Computed values

According to PBEsol, diffusion of the pair of substitutional O and a vacancy on N sites along the Σ3 (111)[1-10] symmetric tilt grain boundary in rock-salt TiN (remark: not checked against measurements) has an energy of the defect at the boundary minus that of the same defect in bulk TiN of -0.17 eV.